{"formula": "initially bare TiN(100), then modified (N replaced by 3 F: 1.4 per nm²)", "case": "recoil ejection of F from the surface, outward normal impulse on an outermost fluorine atom bound to 1 surface titanium atom, 0.71 nm² simulation cell at 0 K", "xc": "r²SCAN", "F–Ti bond length to the surface before the recoil [Å]": 1.83, "pre-recoil Bader charge Q_B of the F that receives the kick [e]": -0.69, "average Bader charge on the bonded Ti neighbours prior to recoil [e]": 1.96}